Simulation summary

## perovskite LuGaO3 [Pnma]
r²SCAN results
√⟨u²⟩ per Cartesian component for Lu at 0 K: 0.030 angstrom
√⟨u²⟩ per Cartesian component for Ga at 0 K: 0.035 angstrom
√⟨u²⟩ per Cartesian component for O at 0 K: 0.053 angstrom

## orthorhombic La3B2N4 [Immm]
r²SCAN results
√⟨u²⟩ per Cartesian component for La at 0 K: 0.032 angstrom
√⟨u²⟩ per Cartesian component for B at 0 K: 0.054 angstrom
√⟨u²⟩ per Cartesian component for N at 0 K: 0.057 angstrom

## tetragonal MgHgSn2As4 [I-4]
r2SCAN+rVV10 results
√⟨u²⟩ per Cartesian component for Mg at 0 K: 0.062 angstrom
√⟨u²⟩ per Cartesian component for Hg at 0 K: 0.045 angstrom
√⟨u²⟩ per Cartesian component for Sn at 0 K: 0.040 angstrom
√⟨u²⟩ per Cartesian component for As at 0 K: 0.044 angstrom

## rhombohedral Sc2Se3 [R-3]
r²SCAN results
√⟨u²⟩ per Cartesian component for Sc at 0 K: 0.048 angstrom
√⟨u²⟩ per Cartesian component for Se at 0 K: 0.042 angstrom

## Ca2FeN2 [C2/m]
r²SCAN results
√⟨u²⟩ per Cartesian component for Ca at 0 K: 0.047 angstrom
√⟨u²⟩ per Cartesian component for Fe at 0 K: 0.041 angstrom
√⟨u²⟩ per Cartesian component for N at 0 K: 0.058 angstrom

## Ba2CaPd3O6 [Fmmm]
r²SCAN results
√⟨u²⟩ per Cartesian component for Ba at 0 K: 0.043 angstrom
√⟨u²⟩ per Cartesian component for Ca at 0 K: 0.046 angstrom
√⟨u²⟩ per Cartesian component for Pd at 0 K: 0.034 angstrom
√⟨u²⟩ per Cartesian component for O at 0 K: 0.058 angstrom

## cubic Ca2AuAs [Fm-3m]
r²SCAN results
√⟨u²⟩ per Cartesian component for Ca at 0 K: 0.055 angstrom
√⟨u²⟩ per Cartesian component for Au at 0 K: 0.045 angstrom
√⟨u²⟩ per Cartesian component for As at 0 K: 0.047 angstrom

## monoclinic Sr2CuCl6 [P21/c]
r2SCAN+rVV10 results
√⟨u²⟩ per Cartesian component for Sr at 0 K: 0.047 angstrom
√⟨u²⟩ per Cartesian component for Cu at 0 K: 0.052 angstrom
√⟨u²⟩ per Cartesian component for Cl at 0 K: 0.060 angstrom

## tetragonal Ir2TiAl [I4/mmm]
r²SCAN results
√⟨u²⟩ per Cartesian component for Ir at 0 K: 0.029 angstrom
√⟨u²⟩ per Cartesian component for Ti at 0 K: 0.040 angstrom
√⟨u²⟩ per Cartesian component for Al at 0 K: 0.048 angstrom

## orthorhombic ordered MgTe0.75S0.25 [Pmn21]
r2SCAN+rVV10 results
√⟨u²⟩ per Cartesian component for Mg at 0 K: 0.063 angstrom
√⟨u²⟩ per Cartesian component for Te at 0 K: 0.044 angstrom
√⟨u²⟩ per Cartesian component for S at 0 K: 0.056 angstrom

## tetragonal MnHfSnO6 [P42nm]
r2SCAN+U results
√⟨u²⟩ per Cartesian component for Mn at 0 K: 0.034 angstrom
√⟨u²⟩ per Cartesian component for Hf at 0 K: 0.028 angstrom
√⟨u²⟩ per Cartesian component for Sn at 0 K: 0.029 angstrom
√⟨u²⟩ per Cartesian component for O at 0 K: 0.053 angstrom

## orthorhombic ZrPtSi [Pnma]
r²SCAN results
√⟨u²⟩ per Cartesian component for Zr at 0 K: 0.033 angstrom
√⟨u²⟩ per Cartesian component for Pt at 0 K: 0.029 angstrom
√⟨u²⟩ per Cartesian component for Si at 0 K: 0.045 angstrom

## pyrite-type PbO2 [Pa-3]
r²SCAN results
√⟨u²⟩ per Cartesian component for Pb at 0 K: 0.030 angstrom
√⟨u²⟩ per Cartesian component for O at 0 K: 0.061 angstrom

## tetragonal RhTaO4 [I41md]
r²SCAN results
√⟨u²⟩ per Cartesian component for Rh at 0 K: 0.029 angstrom
√⟨u²⟩ per Cartesian component for Ta at 0 K: 0.028 angstrom
√⟨u²⟩ per Cartesian component for O at 0 K: 0.052 angstrom

## Ca2SnMoO6 [P21/c]
r²SCAN results
√⟨u²⟩ per Cartesian component for Ca at 0 K: 0.048 angstrom
√⟨u²⟩ per Cartesian component for Sn at 0 K: 0.029 angstrom
√⟨u²⟩ per Cartesian component for Mo at 0 K: 0.030 angstrom
√⟨u²⟩ per Cartesian component for O at 0 K: 0.057 angstrom

## hexagonal YbAuSb [P63mc]
r²SCAN results
√⟨u²⟩ per Cartesian component for Yb at 0 K: 0.040 angstrom
√⟨u²⟩ per Cartesian component for Au at 0 K: 0.044 angstrom
√⟨u²⟩ per Cartesian component for Sb at 0 K: 0.038 angstrom